Calculated properties

We ran HSE06 on r²SCAN geometries on the F-43m phase of AlAs with Cd-for-Al substitution at 6.25% of the Al positions (doping level 1.4×10²¹ cm⁻³) (neutral dopants on a regular lattice, r2SCAN cell of the dopant-free crystal, SOC off) (remark: this method missed its lab check; the mass is rough, as the band is strongly mixed) and found that its optical (conductivity) effective mass of holes is 0.567 m_0 and its Drude plasma frequency is 1.82 eV. When Mg-doped GaAlAs2 (P-4m2, 1.4×10²¹ cm⁻³, 12.5% of Al sites substituted) (ordered alloy supercell, periodic charge-neutral doping, pristine r2SCAN lattice constants, SOC not included) is calculated with TASK on r²SCAN geometries (remark: the same calculation in HSE06 missed its lab check), the optical (conductivity) effective mass of holes is 0.546 m_0 and the Drude plasma frequency is 1.86 eV.